Calculations on ZnHfS₃O₁₂ (No. 161) with r²SCAN yield a 3d orbital population per Zn atom (occupied states) of 10, a zinc 3d band centre (filled states only, valence band top at zero) of -3.36 eV, a 5d orbital population per Hf atom (occupied states) of 1.7, a hafnium 5d band centre (filled states only, valence band top at zero) of -4.80 eV, a 3p orbital population per S atom (occupied states) of 1.2 and a sulfur 3p band centre (filled states only, valence band top at zero) of -6.32 eV.
Calculations on GdLi₃P₂ (No. 164) with r2SCAN shifted to the HSE06 gap yield a calculated onset energy in excess of the band gap Eg of 0.87 eV, a photon energy at which the direct absorption coefficient reaches 10 μm⁻¹ of 1.86 eV, an absorption coefficient at 589 nm from direct transitions of 19 per μm and an ideal solar cell efficiency η (thickness L = 0.5 μm, direct absorption) of 10.1 %.
Calculations on AlTaB₄ (No. 71) with r²SCAN yield an average volume per atom of 8.8 Å3/atom.
Calculations on Li3Cr3SiO8 (R-3m) with r2SCAN+U yield a Cr quadrupolar coupling magnitude of 7.87 MHz, a max. NQR freq. (Cr) of 4.08 MHz, an electric field gradient Vzz at Si of 0.65 ×10²¹ V/m² and an EFG asymmetry parameter η at the Si site of 0.07.
Calculations on Ti₃CAs (No. 63) with r²SCAN yield a Bader volume averaged over Ti sites of 10.6 Å³, a Bader volume averaged over C sites of 13.7 Å³ and a Bader volume averaged over As sites of 22.9 Å³.
Calculations on ZrY₃Li₃O₈ (No. 21) with r²SCAN yield a dNN(Li–O) of 2.05 angstrom, a dNN(Zr–O) of 2.11 angstrom and a dNN(Y–O) of 2.20 angstrom.
Calculations on Ba3LaIr2O9 (P63/mmc) with HSE06 yield a max abs(m) in Ir atomic spheres of 0.19 μB.
Calculations on FeKB₄O₆F₃ (No. 14) with r2SCAN+U yield a 2p orbital population per O atom (occupied states) of 5.0, an oxygen 2p band centre (filled states only, valence band top at zero) of -5.16 eV, a 2p orbital population per F atom (occupied states) of 5.6 and a fluorine 2p band centre (filled states only, valence band top at zero) of -5.49 eV.
Calculations on NbTaSn₂Se₄ (No. 187) with r²SCAN yield a R at λ = 450 nm of 37 %, a R at λ = 550 nm of 39 %, a R at λ = 633 nm of 45 % and a R at λ = 650 nm of 47 %.
Calculations on Pd₂Y₃Ge₄ (No. 12) with r²SCAN yield a bare intraband plasma frequency ħω_p of 3.10 eV, a minimum Drude plasma frequency over polarization directions of 2.02 eV, an energy of the lowest plasmon mode of 15.40 eV, a solar absorptance at zero transmittance of 49 %, a fraction of daylight transmitted by a 10-nm-thick film of 27 % and a spectral width of the hyperbolic regime of 0.00 eV.
Calculations on V6MoCr5 (Cmmm) with r²SCAN yield a Bader volume averaged over V sites of 11.4 Å³, a Bader volume averaged over Mo sites of 18.3 Å³ and a Bader volume averaged over Cr sites of 13.9 Å³.
Calculations on Zr₂PbO₂ (No. 139) with HSE06 yield a calculated electronic band gap of 0.00 eV.